Simulation summary

20 nm of Si with 4×10¹⁹ cm⁻³ P on 1×10¹⁸ cm⁻³ Ga, after 0.008 s at 1200 °C
functional: VASP (r2SCAN) with the Fermi model
sheet resistance: 1030 Ω/sq
active dopant at the surface: 4.00 10¹⁹ cm⁻³

layer of silicon 20 nm thick, doped with 5×10²⁰ cm⁻³ arsenic on a substrate with 1×10¹⁸ cm⁻³ boron and held at 1250 °C for 0.003 s with the interstitial concentration scaled by a factor of 5
functional: VASP (LDA)
sheet resistance: 257 Ω/sq
active dopant at the surface: 27.9 10¹⁹ cm⁻³